DFT results

We ran ωB97M-V/SMD//B3LYP-D4 with no outer waters on the [Ti(SO4)(H2O)5]2+ cation in aqueous media (pentagonal bipyramidal, singlet, ligand bound by 2 sulfuryl O; ligand, in any protonation state: sulfate) and found that its lowest Wiberg bond order from Ti to the ligand's sulfuryl O is 0.68, its highest Wiberg bond order from Ti to the ligand's sulfuryl O is 0.70, its minimum Ti–water Wiberg bond order is 0.38 and its largest Ti–water Wiberg bond order is 0.49.